DFT results

Compound; Symmetry; Case; Method; Calculated E_gap [eV]; observed
TaPt2S6; C2/m; in the Zr2TaS6 lattice; DFT-HSE06; 0.00; -
InBrF; C2/m; -; evGW0@PBEsol; 3.76; -
FeAlSi2; Cmcm; -; vdW-DF3-opt2; 0.00; -
CH4P2O; P-421m; P = 3 GPa; vdW-DF3-opt1; 1.46; -
InAlSc4Si4; P4/m; shear strain of +6.75% between the [110] and [001] directions; DFT-r2SCAN; 0.00; -
Mn2La2O5; Pbam; shear strain of +1.5% between the [001] and [010] directions; DFT-HSE06; 0.00; -
AgCr4MnSe8; F-43m; -0.8% biaxial strain in the (001) plane; DFT-r2SCAN; 0.00; -
arsenic trisulfide (As2S3); P21/m; -; SOGGA11; 0.67; As2S3 (phase not stated): band gap 2.6 eV
vanadium monoselenide (VSe); Cmcm; -; LDA+U; 1.74; -
C12H10I2CdN2O4; P-1; -; r2SCAN+D3(BJ); 1.86; -
Ag2YSb; P63/mmc; -; DFT-r2SCAN; 0.00; -
Zn3Pb3Se5Te; P3m1; -; DFT-HSE06; 1.20; -